Calculated properties

Al₃Ti (titanium trialuminide) (space group I4/mmm), (213) facet, outer planes as cut: Al/Al/Ti/Al at depths of 0.0/0.4/0.7/1.1 Å, axes: 3.8 × 3.8 × 8.6 Å | r2SCAN+rVV10//rev-vdW-DF2 (remark: not checked against measurements) | surface energy per unit area (at mid-range chemical potentials): 1.9 J m-2
InGaZnO₄ (IGZO) (space group P2/m), v_Zn-Si_Ga complex, Ga and Zn ordered in rows, charge 0, spin 1/2, about C1 symmetry, nucleus: Ga with 5 O at 1.87 to 2.18 Å, 1.89 Å from the atom with the most spin | hybrid DFT (HSE06) (remark: this charge is never the stable one; the isotropic part lacks core polarization) | ⁶⁹Ga isotropic hyperfine coupling: -98.1 MHz | ⁶⁹Ga anisotropic hyperfine parameter b (A∥ = a + 2b): -0.99 MHz
diamond cubic silicon (space group Fd-3m), Nᵢ-Nᵢ complex, charge 0, C2h symmetry, local vibrational mode: the 8th highest of 8, mostly of atoms other than the defect's N and N | DFT (r2SCAN) | harm. freq.: 533 cm⁻¹
Al3Sc (space group Pm-3m), interstitial Al | LAK + defect scattering theory (remark: not checked against measurements) | residual resistivity per atomic percent in the dilute limit: 10.3 μΩ cm per at.%
monoclinic HfO2 (space group P21/c), N on O's site next to Si on Hf's site, charge 0, spin 1/2, on the O site with 4 Hf at a mean 2.20 Å, about C1 symmetry, nucleus: Si with 3 O at 1.65 to 1.71 Å and 1 N at 1.77 Å, part of the defect, 1.77 Å from the atom with the most spin | DD-PBE0 on HSE06 geometries (remark: this charge is never the stable one) | site spin magnetisation (Voronoi-cell integration): -0.004 electrons
BN (space group F-43m), Fe on B's site at the coherent twin boundary on (111), a rotation twin, charge 0 | DFT (r2SCAN) | net atomic charge of Fe from Bader analysis, site nearest the fault plane: 1.50 e | nearest-neighbour distance of Fe at the site closest to the fault plane: 1.806 Å | net atomic charge of Fe from Bader analysis, far from the fault: 1.25 e | Fe nearest-neighbour distance far from the fault plane: 1.769 Å | relaxation volume at a bulk-like site far from the fault plane: 8.5 Å3
Mo(OH)Cl₄ adsorbed on the Si-terminated (10-11) surface of hexagonal MoSi₂ | rev-vdW-DF2 (remark: the surface itself rearranges) | internal Mo-O bond length of the adsorbate: 2.18 Å | internal O-H bond length of the adsorbate: 0.98 Å
wurtzite AlN with Li on 8.33% of the cation sites and Hf on 16.7% of the cation sites, stress-free, one quasi-random Al36Hf8Li4N48 cell | hybrid DFT (HSE06) | longitudinal wave velocity along the c axis at constant electric displacement: 7.68 km s⁻¹
gas-phase dissociation hfac → CF3C(O)CHCO + CF3, parent molecule: the neutral radical of the hexafluoroacetylacetonato ligand | ωB97M-V//ωB97X-D3(BJ) (remark: not checked against measurements) | bond dissociation energy (BDE) at 0 K: 1.00 eV
an isolated pair of neutral Nb and Mo atoms, lowest electronic state found, relative to the separate atoms | scalar-relativistic LDA (remark: not checked against measurements) | E_int at R = 1.3 Å: 30.94 eV | E_int at R = 1.4 Å: 14.37 eV | E_int at R = 1.5 Å: 4.389 eV | E_int at R = 1.6 Å: -1.360 eV | E_int at R = 1.8 Å: -5.736 eV | E_int at R = 2 Å: -6.168 eV
bare tantalum(110), reaction HfCl4 → HfCl2* + Cl* + Cl* (in which further bonds part too), 10 Pa gas pressure, 1.23 nm² cell | transition-state theory on rev-vdW-DF2//r2SCAN+rVV10 (remark: this method missed its lab check on sticking probabilities; a higher saddle may lie on the way) | lg of the reactive collision probability at the surface at 250 °C: 0.0
amorphous In-Ga-Zn-O (In:Ga:Zn = 1:3:6), H atom (neighbours Zn at 1.76 Å (which has 4 O), Zn at 1.81 Å (3 O), Zn at 2.11 Å (4 O); nearest O at 2.32 and 2.52 Å) with the most spin in its sphere at interstitial H (charge 0; as H on metal; nearest metals Zn at 1.8 Å, Zn at 1.8 Å, Zn at 2.1 Å, Zn at 2.4 Å and Ga at 3.0 Å) | HSE06 on r2SCAN geometries (remark: a learned potential made the glass; the structure isn't a minimum in HSE06; this form is never the stable one in HSE06) | isotropic hyperfine constant A_iso of ¹H: 715 MHz | ¹H HFCC (smallest-magnitude principal component): 712 MHz | ¹H HFCC (intermediate-magnitude principal component): 715 MHz | largest-magnitude principal value of the ¹H hyperfine tensor: 718 MHz